DFT results

Compound & Symmetry & Case & experiment & Method & Magnetic moment per atom [μB per atom] \\
\hline
trigonal iridium cobalt nickel germanide (IrCo$_3$Ni$_4$Ge$_4$) & P3m1 & - & - & PBEsol & 0.05 \\
rhombohedral Ru-Co-Ag compound RuCo$_3$Ag & R3m & - & - & LDA & 0.94 \\
α-cobalt & P6$_3$/mmc & uudd state & Co (P63/mmc): saturation moment per atom 1.7 μB (0 K) & PBEsol+SOC & 0.00 \\
Ti2NbTe4 & C2/m & - & - & r²SCAN & 0.44 \\
VPtSe2Te2 & - & sheet, constrained to the TaPtSe2Te2 lattice & - & r²SCAN & 0.19 \\
tetragonal Co-Cu-In compound Co$_2$CuIn$_2$ & I4/mmm & uniaxial [100] strain of -2.4% & - & r²SCAN & 0.70 \\
orthorhombic Cu-Fe compound Cu$_5$Fe & Cmmm & - & - & PBEsol+SOC & 0.46 \\
rhombohedral SnB$_2$VO$_6$ & R$\bar{3}$ & uniaxial [0001] strain of -1.6% & - & r²SCAN & 0.10 \\